DFT results

Formula	Symmetry	Functional	Result
Ba4GaGe3	Pmm2, No. 25	DFT (r2SCAN)	V/N 33.7 Å³ per atom
Ti3Pt5	Fmmm, No. 69	DFT (r2SCAN)	mean Bader charge on titanium atoms 1.52 e; mean Bader charge on platinum atoms -0.91 e
Li2YInBr6	R3, No. 146	r2SCAN+rVV10 shifted to the HSE06 gap	long-wavelength refractive index 1.97; electronic part of the relative permittivity (εel) 3.90; n at 589 nm 2.05; zero-frequency electronic birefringence Δn(0) 0.023; Δn at 589 nm 0.023; V-number 18
Mn2FeWO6	P1, No. 1	r2SCAN+U shifted to the HSE06 gap	theoretical energy difference ΔE (absorption onset minus band gap) 0.09 eV; optical absorption edge at 10 μm⁻¹ (direct transitions only) 2.90 eV; coefficient of direct absorption for 589 nm light 0.00 per μm; η_max of an ideal 0.5 μm thick solar cell (direct transitions only) 16.0 %